DFT results

We ran LC-ωPBE-D3(BJ)/SMD//B3LYP-D4 on the Zn-O bond-breaking step in the etching of In, Ga, Zn or Sn oxide (e.g. IGZO or ITO, modeled by the Zn(OH)(H2O)2-OGa(OH)2(H2O) cluster) by aqueous OH⁻ (3 further explicit waters, etchant at 1 mol/L, hydrolysis) (remark: this method missed its lab check; the metal has fewer neighbors than in many solids, so may react far more easily than its film; the metal may hold too few waters; ωB97M-V's barriers on metals are below measured ones; forms with a further bridge, which can be much lower, were left out) and found that its Gibbs energy barrier at 25 °C (largest rise from the reactants or any minimum reached first) is 28.4 kJ/mol and its log10 of the Eyring rate per bond in s⁻¹ (25 °C, 1 mol/L of etchant) is 7.8.

When H3O⁺-mediated Ga–N bond hydrolysis in GaCl2(H2O)–NH2 (GaN cluster model) in aqueous solution (3 further explicit waters, etchant at 1 mol/L, hydrolysis) is calculated with r2SCAN-D4/SMD//B3LYP-D4 (remark: this method missed its lab check; the metal has fewer neighbors than in many solids, so may react far more easily than its film; the metal may hold too few waters; ωB97M-V's barriers on metals are below measured ones), the Gibbs energy barrier at 25 °C (largest rise from the reactants or any minimum reached first) is 57.3 kJ/mol and the log10 of the Eyring rate per bond in s⁻¹ (25 °C, 1 mol/L of etchant) is 2.8.

We ran LC-ωPBE-D3(BJ)/SMD//B3LYP-D4 on Si-Si scission by OH⁻(aq) (Si model cluster: Si(SiH3)F2-SiH3) (3 further explicit waters, etchant at 1 mol/L, an alternative to the lowest path found, associative path) (remark: this method missed its lab check) and found that its Gibbs energy barrier at 25 °C (largest rise from the reactants or any minimum reached first) is 61.2 kJ/mol.

We ran LC-ωPBE-D3(BJ)/SMD//B3LYP-D4 on the aqueous cleavage of the Si-O bond of Si(OSi(OH)3)F2-OSi(OH)3 (a cluster model of SiO2) by HF with H3O⁺ (3 further explicit waters, etchant at 1 mol/L, its parts already together, an alternative to the lowest path found, associative path) (remark: this method missed its lab check) and found that its Gibbs energy barrier at 25 °C (largest rise from the reactants or any minimum reached first) is 52.1 kJ/mol.